{"formula": "IrWO5", "sg": "#38", "xc": "LDA", "remark": "without LO-TO splitting", "top zone-centre optical mode [cm⁻¹]": 987}